Calculated properties

Formula  Symmetry  Case  Method  Result
Pt<sub>2</sub>AgB  No. 160  -  PET-OMat-S (machine-learned potential)  bulk elastic modulus 139 GPa
Sc<sub>3</sub>In<sub>2</sub>AlN<sub>6</sub>  No. 164  -  r2SCAN  mean atomic volume 11.3 A^3/atom
CaSn2  P-3m1  -  r2SCAN  E<sub>f</sub> -0.49 eV/atom
Sc<sub>9</sub>Hf<sub>2</sub>Zr  No. 71  -  r2SCAN  maximum first-shell bond length around hafnium 3.257 angstrom
Bi<sub>3</sub>SbP<sub>4</sub>S<sub>4</sub>  No. 1  -  rVV10  mean atomic volume 27.3 A^3/atom
Au2Cu2SnBi  I4mm  -  r2SCAN+rVV10  mean atomic volume 18.8 A^3/atom
PdPtSn<sub>2</sub>S<sub>8</sub>  No. 2  ε<sub>biax</sub> = +3.6% in the (100) plane  HSE06+D3(BJ)  calculated band gap 0.84 eV
Th<sub>2</sub>NSbO  No. 156  -  r2SCAN  mean atomic volume 21.6 A^3/atom
ordered Hg<sub>0.4</sub>Zn<sub>0.6</sub>S<sub>0.6</sub>Te<sub>0.4</sub>  No. 8  -  HSE06  calculated band gap 0.86 eV
Mg4IrCu  I422  -  PET-OMat-S (machine-learned potential)  G<sub>Hill</sub> 31.07 GPa; E<sub>VRH</sub> 80.55 GPa; elastic constant C<sub>11</sub> 94.42 GPa; elastic constant C<sub>12</sub> 70.64 GPa; elastic constant C<sub>13</sub> 32.34 GPa; elastic constant C<sub>33</sub> 133.2 GPa
Ba<sub>4</sub>Ge<sub>3</sub>O<sub>10</sub>  No. 139  -1.5% uniaxial strain parallel to [110]  PET-MAD-S 1.6+D3(BJ) (machine-learned potential)  mean atomic volume 12.9 A^3/atom
AgGa<sub>4</sub>AlS<sub>8</sub>  No. 111  -  PBEsol  frequency of the lowest Γ-point optical mode (negative values denote imaginary frequencies) 50.29 cm-1; orientationally averaged electronic relative permittivity ε<sub>r</sub>,∞ 6.377; static refractive index n(0) averaged over directions 2.525